We ran HSE06 on r2SCAN geometries on an O atom (neighbours Zn at 1.93 Å (which has 3 O), Zn at 2.04 Å (4 O), Zn at 2.06 Å (5 O), In at 2.09 Å (5 O); 2.81 Å from the defect) at an O vacancy with one H 2.3 Å away (charge 0; as H on metal; the missing O was bonded to 1 In and 3 Zn; the metals nearest to the vacant site are Zn at 1.7 Å, Zn at 1.8 Å, Zn at 1.8 Å, In at 2.3 Å and Ga at 3.6 Å) in amorphous In-Ga-Zn-O (In:Ga:Zn = 1:1:4) (remark: not checked against measurements; a learned potential made the glass; it may ionize in a larger cell; this form is never the stable one in HSE06) and found that its isotropic hyperfine interaction constant of the ¹⁷O nucleus is -41.0 MHz, its smallest-magnitude principal component of the oxygen-17 hyperfine interaction is -30.2 MHz, its oxygen-17 principal hyperfine parameter A of intermediate magnitude is -30.4 MHz and its principal ¹⁷O HFCC (largest in magnitude) is -62.5 MHz.
When an O atom (neighbours Ga at 1.79 Å (which has 4 O), Ga at 1.87 Å (5 O), Ga at 2.02 Å (4 O); 2.72 Å from the defect) at an O vacancy holding one H (charge 0; as H on metal; the missing O was bonded to 3 Ga; nearest metals Ga at 1.5 Å, Ga at 1.7 Å, Ga at 2.7 Å, Ga at 2.8 Å and Ga at 3.4 Å) in a-Ga2O3 is calculated with LAK on r2SCAN geometries (remark: not checked against measurements; a learned potential made the glass; this form is never the stable one in HSE06), the isotropic hyperfine interaction constant of the ¹⁷O nucleus is -52.7 MHz, the smallest-magnitude principal component of the oxygen-17 hyperfine interaction is -43.6 MHz, the oxygen-17 principal hyperfine parameter A of intermediate magnitude is -43.8 MHz and the principal ¹⁷O HFCC (largest in magnitude) is -70.9 MHz.
We ran LAK on r2SCAN geometries on an O atom (neighbours In at 2.06 Å (which has 5 O), In at 2.07 Å (5 O), In at 2.14 Å (5 O); 1.8 Å from the defect) at an O vacancy with one H 3.2 Å away (charge 0; as H on metal; the missing O was bonded to 4 In; the metals nearest to the vacant site are In at 1.9 Å, In at 2.0 Å, In at 2.4 Å, In at 3.8 Å and In at 3.8 Å) in amorphous In-Ga oxide (In:Ga = 3:1) (remark: not checked against measurements; a learned potential made the glass; it may ionize in a larger cell; this form is never the stable one in HSE06) and found that its isotropic hyperfine interaction constant of the ¹⁷O nucleus is -52.4 MHz, its smallest-magnitude principal component of the oxygen-17 hyperfine interaction is -45.8 MHz, its oxygen-17 principal hyperfine parameter A of intermediate magnitude is -46.3 MHz and its principal ¹⁷O HFCC (largest in magnitude) is -65.0 MHz.
We ran HSE06 on r2SCAN geometries on an O atom (neighbours Ga at 1.93 Å (which has 4 O), Ga at 1.97 Å (4 O), In at 2.34 Å (5 O), In at 2.36 Å (6 O); 3.12 Å from the defect) at an O vacancy holding one H (charge 0; as H on metal; the missing O was bonded to 1 In, 1 Ga and 1 Zn; nearest metals Zn at 1.7 Å, Ga at 2.0 Å, In at 2.6 Å, Ga at 3.1 Å and Ga at 3.3 Å) in amorphous In-Ga-Zn-O (In:Ga:Zn = 1:2:1) (remark: not checked against measurements; a learned potential made the glass; it may ionize in a larger cell; this form is never the stable one in HSE06) and found that its isotropic hyperfine interaction constant of the ¹⁷O nucleus is -49.1 MHz, its smallest-magnitude principal component of the oxygen-17 hyperfine interaction is -40.7 MHz, its oxygen-17 principal hyperfine parameter A of intermediate magnitude is -41.1 MHz and its principal ¹⁷O HFCC (largest in magnitude) is -65.5 MHz.
We ran r²SCAN on an O atom (neighbours Ga at 1.81 Å (which has 4 O), In at 2.16 Å (6 O), In at 2.26 Å (6 O); 3.22 Å from the defect) at an O vacancy with one H 3.5 Å away (charge 0; as H on metal; the missing O was bonded to 1 In, 1 Ga and 2 Zn; the metals nearest to the vacant site are Zn at 1.6 Å, Ga at 2.1 Å, Zn at 2.2 Å, Zn at 2.2 Å and Zn at 3.6 Å) in a-InGaZnO4 (remark: not checked against measurements; a learned potential made the glass; this form is never the stable one in HSE06) and found that its isotropic hyperfine interaction constant of the ¹⁷O nucleus is -14.4 MHz, its smallest-magnitude principal component of the oxygen-17 hyperfine interaction is -3.6 MHz, its oxygen-17 principal hyperfine parameter A of intermediate magnitude is -3.9 MHz and its principal ¹⁷O HFCC (largest in magnitude) is -35.8 MHz.
We ran r²SCAN on an O atom (neighbours Zn at 1.82 Å (which has 3 O), Zn at 1.94 Å (4 O), Zn at 1.94 Å (4 O); 3.07 Å from the defect) at an O vacancy with one H 2.4 Å away (charge 0; as H on metal; the missing O was bonded to 1 Ga and 3 Zn; the metals nearest to the vacant site are Ga at 1.7 Å, Zn at 2.1 Å, Zn at 2.1 Å, Zn at 2.5 Å and Ga at 3.2 Å) in amorphous oxide of Ga and Zn in the atomic ratio 1:5 (remark: not checked against measurements; a learned potential made the glass; this form is never the stable one in HSE06) and found that its isotropic hyperfine interaction constant of the ¹⁷O nucleus is -34.7 MHz, its smallest-magnitude principal component of the oxygen-17 hyperfine interaction is -24.7 MHz, its oxygen-17 principal hyperfine parameter A of intermediate magnitude is -24.9 MHz and its principal ¹⁷O HFCC (largest in magnitude) is -54.5 MHz.
We ran HSE06 on r2SCAN geometries on an O atom (neighbours Zn at 1.87 Å (which has 3 O), Zn at 1.94 Å (4 O), Zn at 2.03 Å (4 O), Zn at 2.04 Å (4 O); 2.04 Å from the defect) at an O vacancy holding one H (charge 0; as H on metal; the missing O was bonded to 4 Zn; nearest metals Zn at 1.9 Å, Zn at 2.1 Å, Zn at 2.1 Å, Zn at 2.7 Å and Zn at 3.3 Å) in amorphous In-Zn oxide (In:Zn = 1:3) (remark: not checked against measurements; a learned potential made the glass; the structure isn't a minimum in HSE06; it may ionize in a larger cell; this form is never the stable one in HSE06) and found that its isotropic hyperfine interaction constant of the ¹⁷O nucleus is -35.3 MHz, its smallest-magnitude principal component of the oxygen-17 hyperfine interaction is -28.1 MHz, its oxygen-17 principal hyperfine parameter A of intermediate magnitude is -28.2 MHz and its principal ¹⁷O HFCC (largest in magnitude) is -49.5 MHz.
We ran LAK on r2SCAN geometries on an O atom (neighbours Ga at 1.86 Å (which has 4 O), Ga at 1.99 Å (3 O), Ga at 2.15 Å (5 O), Ga at 2.20 Å (5 O); 3.99 Å from the defect) at an O vacancy holding one H (charge 0; as H on metal; the missing O was bonded to 2 Ga and 1 Zn; nearest metals Ga at 1.6 Å, Zn at 2.1 Å, Ga at 2.8 Å, Ga at 3.1 Å and Ga at 3.2 Å) in amorphous oxide of Ga and Zn in the atomic ratio 5:1 (remark: not checked against measurements; a learned potential made the glass; this form is never the stable one in HSE06) and found that its isotropic hyperfine interaction constant of the ¹⁷O nucleus is -84.0 MHz, its smallest-magnitude principal component of the oxygen-17 hyperfine interaction is -74.0 MHz, its oxygen-17 principal hyperfine parameter A of intermediate magnitude is -74.0 MHz and its principal ¹⁷O HFCC (largest in magnitude) is -103 MHz.
When an O atom (neighbours In at 2.11 Å (which has 4 O), In at 2.11 Å (5 O), In at 2.24 Å (5 O); 2.19 Å from the defect) at an O vacancy with one H 3.5 Å away (charge 0; as H on metal; the missing O was bonded to 2 In, 1 Ga and 1 Zn; the metals nearest to the vacant site are Zn at 1.9 Å, In at 1.9 Å, Zn at 2.7 Å, In at 2.7 Å and In at 3.5 Å) in amorphous In-Ga-Zn oxide (In:Ga:Zn = 4:1:1) is calculated with LAK on r2SCAN geometries (remark: not checked against measurements; a learned potential made the glass; it may ionize in a larger cell; this form is never the stable one in HSE06), the isotropic hyperfine interaction constant of the ¹⁷O nucleus is -60.0 MHz, the smallest-magnitude principal component of the oxygen-17 hyperfine interaction is -42.8 MHz, the oxygen-17 principal hyperfine parameter A of intermediate magnitude is -43.4 MHz and the principal ¹⁷O HFCC (largest in magnitude) is -93.9 MHz.
When an O atom (neighbours Ga at 1.83 Å (which has 3 O), Zn at 1.96 Å (4 O), In at 2.12 Å (5 O); 3.17 Å from the defect) at an O vacancy holding one H (charge 0; as H on metal; the missing O was bonded to 2 Ga and 1 Zn; nearest metals Ga at 1.7 Å, Zn at 1.9 Å, Ga at 2.3 Å, Zn at 3.0 Å and In at 3.4 Å) in amorphous In-Ga-Zn-O (In:Ga:Zn = 2:1:2) is calculated with HSE06 on r2SCAN geometries (remark: not checked against measurements; a learned potential made the glass; it may ionize in a larger cell; this form is never the stable one in HSE06), the isotropic hyperfine interaction constant of the ¹⁷O nucleus is -68.6 MHz, the smallest-magnitude principal component of the oxygen-17 hyperfine interaction is -58.7 MHz, the oxygen-17 principal hyperfine parameter A of intermediate magnitude is -59.8 MHz and the principal ¹⁷O HFCC (largest in magnitude) is -87.4 MHz.
When an O atom (neighbours Zn at 1.97 Å (which has 4 O), Zn at 2.05 Å (4 O), Zn at 2.07 Å (4 O), In at 2.18 Å (3 O); 2.74 Å from the defect) at an O vacancy with one H 2.7 Å away (charge 0; as H on metal; the missing O was bonded to 1 In and 2 Zn; the metals nearest to the vacant site are In at 1.7 Å, Zn at 2.2 Å, Zn at 2.5 Å, Zn at 2.6 Å and Zn at 3.1 Å) in amorphous In-Zn oxide (In:Zn = 1:5) is calculated with LAK on r2SCAN geometries (remark: not checked against measurements; a learned potential made the glass; this form is never the stable one in HSE06), the isotropic hyperfine interaction constant of the ¹⁷O nucleus is -34.3 MHz, the smallest-magnitude principal component of the oxygen-17 hyperfine interaction is -21.3 MHz, the oxygen-17 principal hyperfine parameter A of intermediate magnitude is -21.4 MHz and the principal ¹⁷O HFCC (largest in magnitude) is -60.3 MHz.
We ran HSE06 on r2SCAN geometries on an O atom (neighbours Zn at 1.95 Å (which has 4 O), Zn at 2.00 Å (4 O), Zn at 2.11 Å (4 O), In at 2.52 Å (4 O); 4.33 Å from the defect) at an O vacancy holding one H (charge 0; as H on metal; the missing O was bonded to 1 In, 1 Ga and 2 Zn; nearest metals Ga at 1.9 Å, Zn at 2.0 Å, Zn at 2.3 Å, In at 2.8 Å and Ga at 3.6 Å) in amorphous In-Ga-Zn-O (In:Ga:Zn = 1:3:6) (remark: not checked against measurements; a learned potential made the glass; it may ionize in a larger cell; this form is never the stable one in HSE06) and found that its isotropic hyperfine interaction constant of the ¹⁷O nucleus is -157 MHz, its smallest-magnitude principal component of the oxygen-17 hyperfine interaction is -142 MHz, its oxygen-17 principal hyperfine parameter A of intermediate magnitude is -143 MHz and its principal ¹⁷O HFCC (largest in magnitude) is -186 MHz.
When an O atom (neighbours Ga at 1.87 Å (which has 3 O), Ga at 1.88 Å (4 O), In at 2.08 Å (4 O); 3.0 Å from the defect) at an O vacancy holding one H (charge 0; as H on metal; the missing O was bonded to 2 Ga and 1 Zn; nearest metals Ga at 1.5 Å, Zn at 2.0 Å, In at 3.0 Å, Zn at 3.2 Å and Zn at 3.3 Å) in amorphous In-Ga-Zn oxide (In:Ga:Zn = 1:1:2) is calculated with HSE06 on r2SCAN geometries (remark: not checked against measurements; a learned potential made the glass; this form is never the stable one in HSE06), the isotropic hyperfine interaction constant of the ¹⁷O nucleus is -89.0 MHz, the smallest-magnitude principal component of the oxygen-17 hyperfine interaction is -79.0 MHz, the oxygen-17 principal hyperfine parameter A of intermediate magnitude is -80.0 MHz and the principal ¹⁷O HFCC (largest in magnitude) is -107 MHz.
We ran LAK on r2SCAN geometries on an O atom (neighbours Zn at 2.05 Å (which has 4 O), Zn at 2.10 Å (4 O), In at 2.13 Å (3 O), In at 2.16 Å (5 O); 3.5 Å from the defect) at an O vacancy holding one H (charge 0; as H on metal; the missing O was bonded to 3 In and 1 Zn; nearest metals In at 1.9 Å, In at 2.4 Å, Zn at 2.5 Å, In at 2.6 Å and Zn at 3.6 Å) in amorphous In-Ga-Zn-O (In:Ga:Zn = 4:2:3) (remark: not checked against measurements; a learned potential made the glass; it may ionize in a larger cell; this form is never the stable one in HSE06) and found that its isotropic hyperfine interaction constant of the ¹⁷O nucleus is -57.9 MHz, its smallest-magnitude principal component of the oxygen-17 hyperfine interaction is -46.8 MHz, its oxygen-17 principal hyperfine parameter A of intermediate magnitude is -47.5 MHz and its principal ¹⁷O HFCC (largest in magnitude) is -79.5 MHz.